First-principles data

amorphous InGaZnO4, O atom (bonded to 1 In and 2 Ga; 2.60 Å from the defect) at interstitial H (charge -1; as a hydroxyl; nearest metals In at 2.4 Å, Zn at 2.5 Å, Ga at 2.6 Å, Zn at 2.9 Å and In at 3.0 Å) | HSE06 on r²SCAN geometries (remark: such values missed their lab check; a learned potential made the glass; the structure isn't a minimum in HSE06; it may ionize in a larger cell; metals trap two of the electrons, and in HSE06 such forms are almost never as stable as charge +1) | nuclear quadrupole coupling constant C_Q of ¹⁷O: 6.51 MHz
Cu in Fm-3m, cleavage through a sheet of Nb on Cu sites in the (111) plane, Γ_Nb = 4.52 nm⁻² (1 per 4 primitive 2D cells), cell charge q = 0, cleaved between atomic planes spaced by 2.06 Å | r²SCAN+rVV10 on r²SCAN geometries (remark: the same calculation in r2SCAN missed its lab check) | change in relaxed work of separation per Nb atom (bulk-to-surface segregation energy, negative if embrittling): -0.16 eV | relative change in relaxed work of separation with respect to the pure crystal: -3.0 %
F⁺ fragment ion production via e⁻ + SiFClBrI → SiClBrI + F⁺ + 2e⁻ in the gas phase | r²SCAN-D4//ωB97X-D3(BJ) (remark: not checked against measurements) | 0 K thermochemical limit for the reaction: 23.73 eV
Ti(CH3)2(ads) → Ti(CH3)(ads) + CH3(ads) on mixed-terminated (N/Ti) TiN(100) | optB88-vdW//rev-vdW-DF2 (remark: this method puts whole depositions too far uphill) | surface reaction energy ΔE, each adsorbate in its own cell: 1.35 eV
Al(Me-amd)(CH3)(a) → Al(CH3)(a) + Me-amd(a) over CoAl(110) with Al/Co termination, Me-amd: N,N'-dimethylacetamidinate | r²SCAN+rVV10//rev-vdW-DF2 (remark: the same calculation in rev-vdW-DF2 missed its lab check; the slab's lower magnetic state isn't used) | activation energy (Ea) relative to the adsorbed reactant state: 0.15 eV
AlN(10-10), with one NH2 on each top Al and one H on each top N, after replacing 2.2 NH2 per nm² by F, 0.93 nm² surface cell | RPBE//r²SCAN+rVV10 | surface-modification-induced change in vacuum level relative to the electrostatic potential at the slab center: 0.58 eV
m-HfO2, interstitial H, total magnetic moment 1 μB for q = 0 and 0 μB for q = -1 | hybrid DFT (HSE06) (remark: one charge is never the lowest (negative U); such energies were too low in their lab check) | vertical luminescence energy for conduction-band electron capture, initial defect charge 0: 1.02 eV | vertical photoionisation energy for electron release from charge state -1: 4.68 eV
Co/RuAl(110) (single adatom, bare surface) | RPBE (remark: the same calculation in r2SCAN+rVV10 missed its lab check on barriers) | lowest hopping diffusion barrier: 0.593 eV